1. Ba$_4$PC (space group P2/m, No. 10): HSE03+SOC calculated bandgap energy 0.00 eV
2. Li$_2$PbGeS$_4$ (space group I-42m, No. 121), +2.4% uniaxial strain along [001]: DFT (r2SCAN) calculated bandgap energy 2.58 eV [experiment: unstrained Li2PbGeS4 (tetragonal, I-42m): band gap = 2.41 eV]
3. VMo$_2$AlN$_4$ (space group P3m1, No. 156): hybrid DFT (HSE06) calculated bandgap energy 0.00 eV
4. Au2SnBi2 (space group P21/m): hybrid DFT (HSE06) calculated bandgap energy 0.00 eV
5. TlNaAg2Se2 (space group P-3m1): TPSSh calculated bandgap energy 0.49 eV
6. InAlB$_2$N$_4$ (space group Pm, No. 6): hybrid DFT (HSE06) calculated bandgap energy 3.50 eV
7. GePb2C2Sn (space group I-4m2): hybrid DFT (HSE06) calculated bandgap energy 0.00 eV
8. TaPd$_2$ (space group Cmcm, No. 63), +0.8% biaxial strain in the (001) plane: hybrid DFT (HSE06) (remark: doubtful) calculated bandgap energy 0.00 eV
9. LiLaPtSn (space group F-43m, No. 216): hybrid DFT (HSE06) calculated bandgap energy 0.90 eV
10. HfZrO4 (space group Pmn21): TASK calculated bandgap energy 4.21 eV
11. In$_3$Ga$_5$N$_8$ (space group P3m1, No. 156): hybrid DFT (HSE06) calculated bandgap energy 1.44 eV
12. Pb$_3$ZnSTeSe$_2$ (space group Amm2, No. 38): hybrid DFT (HSE06) calculated bandgap energy 0.93 eV
13. FeCoNi (space group I4mm, No. 107): DFT (LDA) calculated bandgap energy 0.00 eV
14. KTaP2 (space group I-42d): HISS calculated bandgap energy 1.38 eV
15. VPd (space group Pmma): optPBE-vdW calculated bandgap energy 0.00 eV
16. Sr$_2$YSbO$_6$ (space group C2/m, No. 12), on the lattice of Sr2ScSbO6: GW (G0W0@HSE06) calculated bandgap energy 7.34 eV
17. Ti4NiAg (space group Cmmm), on the lattice of Ti4PdAg: hybrid DFT (HSE06) calculated bandgap energy 0.00 eV
18. Li2AgSbS4 (space group I-42m), on the lattice of Li2AgAsS4: hybrid DFT (HSE06) calculated bandgap energy 2.68 eV
19. TiMnGa (space group I4mm, No. 107): hybrid DFT (HSE06) calculated bandgap energy 0.31 eV
20. CoPd$_7$ (space group I4/mmm, No. 139): WC calculated bandgap energy 0.00 eV
21. SiGeO$_4$ (space group I-4, No. 82), 1 + 1 superlattice: GLLB-SC calculated bandgap energy 8.45 eV
22. HfZr$_2$TiN$_2$ (space group Amm2, No. 38): DFT (PBEsol) calculated bandgap energy 0.00 eV
23. RbHgAlF$_6$ (space group P312, No. 149), on the lattice of RbHgGaF6: HISS+SOC calculated bandgap energy 6.07 eV
24. NbWS4 (space group Amm2): PBEsol+DMFT calculated bandgap energy 0.00 eV